DFT results

* BaClBr (R3̄m, #166): DFT-HSE06 lowest zone-center optical phonon frequency (negative if imaginary) 45.97 cm^-1